formula & space group & method & V/N [Å³/atom] \\
\hline
ordered Si$_{0.5}$Ge$_{0.25}$Sn$_{0.25}$ & Pmma & SevenNet-0 (machine-learned potential) & 24.3 \\
ordered HgS$_{0.5}$Se$_{0.5}$ & P3m1 & PET-OMat-S+D3(BJ) (machine-learned potential) & 27.7 \\